Simulation summary

Crystal & Case & Theory & Solute-to-nearest-Al distance for the O solute [Å] & Voronoi polyhedral volume of the O solute atom [Å3] \\
\hline
oxygen impurity at the CSL Σ5 (210)[001] symmetric tilt boundary in fcc aluminum & most favorable segregation site, 1 solute per 0.89 nm² & r2SCAN & 1.88 & 11.0 \\